Task: estimate the HSE06 ΔSCF result for an O atom (bonded to 2 Si at 1.60 to 1.61 Å with an angle of 153°; 3.2 Å from the defect's centre; 2.8 Å into the amorphous Si4O5N2 from the interface) at a Si dangling bond (backed by three Si, a model of the Pb1 centre) with added F (charge 0; 0.4 Å into the Si from the interface) in a stack of Si4O5N2 on Si(001) (remark: atoms' shifts narrowly missed their lab check; one small model of the interface).
Answer: O 1s core-electron binding energy shift (ΔCEBE), zeroed at the interior average of the amorphous Si4O5N2 film without the defect -0.41 eV

Q: What does HSE06 ΔSCF on r2SCAN+rVV10 geometries give for an O atom (in C2H3O2; bonded to C, and to Al of the surface) of reacted acetic acid (split into C2H3O2 (on Al) and H (on O)) on AlN(0001) with its top Al layer fully capped by OH and H2O in a 3:1 ratio (adsorbed at an areal density of 1.00/nm²) (remark: not checked against measurements; the slab has an unscreened polarization field; the surface is metastable, as it has a lower form; other products may be lower)?
A: The O 1s core-electron binding energy shift (ΔCEBE) relative to O bound to C in an isolated AcOH molecule is -0.92 eV.

Q: What does HSE06 ΔSCF on r2SCAN geometries give for an O atom (neighbours Zn at 1.96 Å (which has 4 O), Zn at 1.98 Å (4 O), In at 2.09 Å (5 O), In at 2.28 Å (6 O)) in amorphous In-Zn oxide (In:Zn = 1:1) (defect-free, quenched sample 7) (remark: not checked against measurements; a learned potential made the glass)?
A: The core-electron binding energy shift ΔCEBE of O 1s from the O mean in the defect-free film is 0.41 eV.

Q: What does PBEsol ΔSCF on r2SCAN+rVV10 geometries give for an O atom (in HO2; bonded to O, and to C of the surface) of reacted O2 (turned into HO2 (with H from the slab, on C)) on hydrogen-terminated 4H-SiC(000-1) with a single C–H bond on every outermost C atom (adsorbed at an areal density of 1.02/nm²) (remark: not checked against measurements; other products may be lower; less sure, as electrons probably drifted into a level that the hole pulls down)?
A: The XPS chemical shift of O 1s vs. O bonded to 2 H in H2O(g) is -3.28 eV.

Task: estimate the LAK ΔSCF on r2SCAN geometries result for an O atom (of a hydroxyl; neighbours Ga at 1.88 Å (which has 4 O), Zn at 2.02 Å (4 O); H at 0.980 Å; 0.98 Å from the defect) at interstitial H (charge +1; as a hydroxyl; nearest metals Ga at 2.4 Å, Zn at 2.4 Å, Ga at 2.6 Å, Ga at 3.1 Å and Ga at 3.3 Å) in amorphous gallium-zinc oxide (2:1 Ga:Zn) (remark: a learned potential made the glass; without the cell's charged background, about 0.2 eV higher per unit of positive charge).
Answer: core-electron binding energy shift ΔCEBE of O 1s from the O mean in the defect-free film 1.68 eV

Q: What does r2SCAN ΔSCF give for Ba_Hf-Sr_Hf in m-hafnium dioxide (charge -2, on the O site with 3 Hf at 2.04 to 2.14 Å, atom: O with 1 O at 1.48 Å, 1 Hf at 2.09 Å, 1 Ba at 2.62 Å and 1 Sr at 2.88 Å, part of the defect) (remark: such values missed their lab check)?
A: The ΔEB(O 1s) relative to the perfect-crystal O site average is 1.89 eV, the initial-state contribution to the O 1s core-level shift relative to the average over O sites in the perfect crystal is 1.91 eV and the ΔEB(O 1s) due to final-state effects (vs. site-averaged O in the pristine host) is -0.02 eV.

Task: estimate the r2SCAN ΔSCF on HSE06 geometries result for an O atom (bonded to 4 Al at 1.78 to 2.16 Å; 4.9 Å from the defect's centre; 3.3 Å into the amorphous Al2O3 from the interface) at interstitial H (charge +1; 1.8 Å into the amorphous Al2O3 from the interface) in a stack of amorphous ZrO2 on an amorphous Al2O3 substrate (remark: atoms' shifts narrowly missed their lab check; one small model of the interface).
Answer: O 1s BE shift vs. the same atom without the defect 0.16 eV

Task: estimate the HSE06 ΔSCF result for an O atom (bonded to 1 H at 0.97 Å, 1 Ga at 1.95 Å and 2 Zn at 2.02 to 2.10 Å; bonded to the added H; 2.4 Å into the amorphous InGa3Zn2O8 from the interface) at W on Ga's site with added H (charge +4; 2.5 Å into the amorphous InGa3Zn2O8 from the interface) in a stack of amorphous Al2O3 on amorphous InGa3Zn2O8 (remark: atoms' shifts narrowly missed their lab check; one small model of the interface; includes a wider rearrangement of the stack; an unsure alignment; a lower structure may be missing).
Answer: O 1s core-electron binding energy shift (ΔCEBE), zeroed at the interior average of the amorphous InGa3Zn2O8 film without the defect 2.94 eV

Task: estimate the PBEsol ΔSCF on r2SCAN geometries result for La_Hf-Mg_Hf in HfZrO4 (hafnium zirconate) in #7 (polar orthorhombic phase, Hf and Zr in alternate (001) planes, charge -1, atom: O with 1 O at 1.51 Å, 1 Hf at 2.18 Å, 1 Mg at 2.23 Å and 1 Zr at 2.38 Å, 2.2 Å from the defect) (remark: such values missed their lab check; less sure, as charge may have moved towards the hole).
Answer: O 1s BE shift referenced to the same crystallographic site in the pristine host 2.35 eV and ΔEB(O 1s) relative to the perfect-crystal O site average 2.13 eV

Q: What does LAK ΔSCF on r2SCAN geometries give for an O atom (neighbours Zn at 1.91 Å (which has 3 O), In at 2.11 Å (6 O), Zn at 2.13 Å (4 O), Zn at 2.18 Å (4 O); 2.73 Å from the defect) at an O vacancy (charge +2; the missing O was bonded to 4 Zn; nearest metals Zn at 1.5 Å, Zn at 1.9 Å, Zn at 2.8 Å, Zn at 2.9 Å and Zn at 3.0 Å) in amorphous indium-zinc oxide (1:3 In:Zn) (remark: not checked against measurements; a learned potential made the glass; includes a lasting rearrangement of the glass; without the cell's charged background, about 0.2 eV higher per unit of positive charge)?
A: The core-electron binding energy shift ΔCEBE of O 1s from the O mean in the defect-free film is 0.53 eV.

Q: What does r2SCAN ΔSCF give for an O atom (neighbours Ga at 1.83 Å (which has 4 O), Zn at 1.93 Å (4 O), Zn at 1.98 Å (4 O); 2.61 Å from the defect) at interstitial H (charge -1; as H on metal; nearest metals Ga at 1.6 Å, Ga at 2.0 Å, Ga at 2.9 Å, In at 3.0 Å and Zn at 3.3 Å) in a-In–Ga–Zn–O with cation ratio In:Ga:Zn = 1:3:6 (remark: not checked against measurements; a learned potential made the glass; usually not the lowest form at this charge; without the cell's charged background, about 0.2 eV higher per unit of positive charge)?
A: The core-electron binding energy shift ΔCEBE of O 1s from the O mean in the defect-free film is -0.47 eV.

Task: estimate the r2SCAN ΔSCF on r2SCAN+rVV10 geometries result for an O atom (bonded to C, and to 2 W of the surface; one of 2 alike) of intact adsorbed CoCp(CO)2 on bare W(110) slab (adsorbed at an areal density of 0.88/nm²) (remark: not checked against measurements; at best metastable, as a reacted form is lower).
Answer: ΔEB(O 1s) + Φ(adsorbate-free surface), relative to gaseous (C5H5)Co(CO)2, O bonded to C -2.84 eV, initial-state part of the O 1s shift (relative to O bonded to C in gaseous CoCp(CO)2, after adding the adsorbate-free surface's work function) 0.41 eV and final-state (screening) part of the O 1s shift (relative to O bonded to C in gaseous CoCp(CO)2, after adding the adsorbate-free surface's work function) -3.25 eV

Task: estimate the HSE06 ΔSCF on r2SCAN geometries result for an O atom (neighbours Ga at 1.87 Å (which has 5 O), In at 2.17 Å (5 O), In at 2.21 Å (6 O), In at 2.30 Å (5 O); 2.55 Å from the defect) at an O vacancy holding two H (charge 0; as two H on metals; the missing O was bonded to 3 In and 1 Ga; nearest metals In at 2.1 Å, Ga at 2.2 Å, In at 2.3 Å, In at 2.4 Å and In at 3.3 Å) in amorphous indium-gallium oxide (3:1 In:Ga) (remark: not checked against measurements; a learned potential made the glass).
Answer: core-electron binding energy shift ΔCEBE of O 1s from the O mean in the defect-free film -0.14 eV

Q: What does HSE06 ΔSCF give for an O atom (bonded to 4 Hf at 2.08 to 2.42 Å; 2.1 Å from the defect's centre; 5.3 Å into the monoclinic HfO2 from the interface) at an O vacancy (charge +2; 5.9 Å into the monoclinic HfO2 from the interface) in a stack of HfO2 (monoclinic, (001) orientation) on SiO2 (amorphous) (remark: atoms' shifts narrowly missed their lab check; one small model of the interface)?
A: The O 1s BE shift vs. the same atom without the defect is 0.91 eV.

Task: estimate the PBEsol ΔSCF on r2SCAN+rVV10 geometries result for an O atom (in C10H14IrO4; bonded to C and Ir; O-C 1.28 Å, O-Ir 2.04 Å) of the adsorbed product of the step O-H* + Ir(acac)3 → O-Ir(acac)2* + Hacac on (0001)-oriented α-Al2O3 with its surface hydroxylated to 15.3 bridging OH per nm² (adsorbed at an areal density of 0.73/nm²) (remark: not checked against measurements; the product may have lower forms).
Answer: core-level O 1s binding-energy shift (relative to O bonded to C and Ir in gaseous Ir(acac)3) -1.65 eV

Q: What does HSE06 ΔSCF on r2SCAN+rVV10 geometries give for an O atom (in C5H5MgO3; bonded to 2 O) of the adsorbed product of the step O-Mg(C5H5)* + O3 → O-Mg(C5H5O3)* (earlier: MgCp2 binds at O-H and loses Cp as CpH) on (101) face of alpha-cristobalite SiO2 carrying 4.9 hydroxyls per square nanometre as single silanols (adsorbed at an areal density of 0.61/nm²) (remark: not checked against measurements; the product may have lower forms; less sure, as electrons probably drifted into a level that the hole pulls down)?
A: The ΔBE(O 1s) relative to the O atom bonded to 2 O atoms in O3(g) is -7.88 eV.

Q: What does HSE06 ΔSCF on r2SCAN+rVV10 geometries give for an O atom (bonded to H and C, and to La of the surface; donating an H bond to O) of intact adsorbed acetylacetone (enol) on unfunctionalized (0001) face of hexagonal La2O3 (adsorbed at an areal density of 0.83/nm²) (remark: its lab check passed, but had no case like this; the substrate's O line converged slowly; at best metastable, as a reacted form is lower; a little less sure, as it converged slowly)?
A: The ΔBE(O 1s) vs. the substrate peak is 3.63 eV.

Task: estimate the HSE06 ΔSCF on r2SCAN geometries result for an O atom (neighbours Ga at 1.85 Å (which has 4 O), Ga at 1.87 Å (4 O), Zn at 1.92 Å (3 O); 2.66 Å from the defect) at an O vacancy holding one H (charge +1; as H on metal; the missing O was bonded to 2 In, 1 Ga and 1 Zn; nearest metals Zn at 2.0 Å, In at 2.2 Å, In at 2.3 Å, Ga at 2.5 Å and In at 3.3 Å) in a-In–Ga–Zn–O with cation ratio In:Ga:Zn = 1:2:1 (remark: not checked against measurements; a learned potential made the glass; without the cell's charged background, about 0.2 eV higher per unit of positive charge).
Answer: core-electron binding energy shift ΔCEBE of O 1s from the O mean in the defect-free film 0.37 eV

Q: What does HSE06 ΔSCF on r2SCAN geometries give for an O atom (of a hydroxyl; neighbours Ga at 1.88 Å (which has 5 O), In at 2.59 Å (6 O); H at 0.968 Å; 0.97 Å from the defect) at interstitial H (charge +1; as a hydroxyl; nearest metals Ga at 2.4 Å, Zn at 2.6 Å, In at 3.0 Å, Ga at 3.1 Å and Zn at 3.3 Å) in a-In–Ga–Zn–O with cation ratio In:Ga:Zn = 1:3:2 (remark: a learned potential made the glass; without the cell's charged background, about 0.2 eV higher per unit of positive charge)?
A: The core-electron binding energy shift ΔCEBE of O 1s from the O mean in the defect-free film is 1.11 eV.

Q: What does r2SCAN ΔSCF give for Al_Mg-B_Mg in MgO (magnesium monoxide) (charge +2, atom: O with 1 B at 1.41 Å and 4 Mg at 2.17 to 2.25 Å, 1.4 Å from the defect) (remark: such values missed their lab check)?
A: The change in oxygen 1s binding energy from its perfect-crystal value is 2.65 eV, the initial-state term of ΔEB(O 1s) (defective minus perfect crystal) is 2.49 eV and the final-state term of the O 1s CLS (referenced to the defect-free bulk) is 0.16 eV.

Q: What does r2SCAN ΔSCF give for a random atom in a-In–Ga–Zn–O with cation ratio In:Ga:Zn = 2:1:3 (non-defective) (remark: not checked against measurements; a learned potential made the glass)?
A: The O 1s BE shift vs. the defect-free film's O mean (average of the 5 sites with 2 In, 1 Ga, and 1 Zn nearest neighbors) is 0.09 eV, the O 1s core-level binding energy shift relative to the O average in the defect-free film, averaged over the 8 sites bonded to 2 In and 2 Zn is -0.07 eV, the O 1s core-level binding energy shift relative to the O average in the defect-free film, averaged over the 6 sites bonded to 3 In and 1 Zn is -0.15 eV, the O 1s BE shift vs. the defect-free film's O mean (average of the 4 sites with 1 In, 1 Ga, and 1 Zn nearest neighbors) is 0.06 eV, the O 1s BE shift vs. the defect-free film's O mean (average of the 11 sites with 1 In, 1 Ga, and 2 Zn nearest neighbors) is 0.21 eV and the O 1s core-level binding energy shift relative to the O average in the defect-free film, averaged over the 4 sites bonded to 1 In and 3 Zn is -0.28 eV.

Task: estimate the HSE06 ΔSCF on r2SCAN geometries result for an O atom (neighbours Ga at 1.84 Å (which has 4 O), In at 2.11 Å (6 O), In at 2.14 Å (5 O); 2.73 Å from the defect) at an O vacancy (charge 0; the missing O was bonded to 1 In and 2 Ga; nearest metals In at 1.7 Å, Ga at 1.8 Å, Ga at 2.6 Å, Ga at 3.1 Å and In at 3.8 Å) in a-In–Ga–Zn–O with cation ratio In:Ga:Zn = 3:2:1 (remark: not checked against measurements; a learned potential made the glass).
Answer: core-electron binding energy shift ΔCEBE of O 1s from the O mean in the defect-free film 0.03 eV

Q: What does LAK ΔSCF on r2SCAN geometries give for an O atom (of a hydroxyl; neighbours Zn at 1.99 Å (which has 4 O), In at 2.27 Å (6 O), In at 2.36 Å (6 O); H at 0.967 Å; 0.97 Å from the defect) at interstitial H (charge +1; as a hydroxyl; nearest metals Zn at 2.4 Å, In at 2.6 Å, In at 2.7 Å, Zn at 2.9 Å and Zn at 3.0 Å) in a-In–Ga–Zn–O with cation ratio In:Ga:Zn = 1:1:2 (remark: a learned potential made the glass; without the cell's charged background, about 0.2 eV higher per unit of positive charge)?
A: The core-electron binding energy shift ΔCEBE of O 1s from the O mean in the defect-free film is 1.93 eV.

Q: What does PBEsol ΔSCF on r2SCAN geometries give for Al_Y-O_i in cubic yttrium(III) oxide in #206 (charge -2, on the Y site with 6 O at 2.25 to 2.33 Å, atom: O with 1 Al at 1.75 Å and 3 Y at 2.21 to 2.22 Å, part of the defect) (remark: such values missed their lab check)?
A: The change in oxygen 1s binding energy from its perfect-crystal value is -0.63 eV.